* RbLaSe2 [R-3m]: r2SCAN+rVV10 reaction energy for release of solid selenium 3.80 eV per Se atom, first-step mass loss due to Se release 20.7 %
* AlGeSe [P-3m1]: r2SCAN+rVV10 (remark: the crystal is unstable) reaction energy for release of solid selenium 1.73 eV per Se atom
* K₂MgHfSe₄ [#13]: r2SCAN+rVV10 reaction energy for release of solid selenium 2.44 eV per Se atom, first-step mass loss due to Se release 13.2 %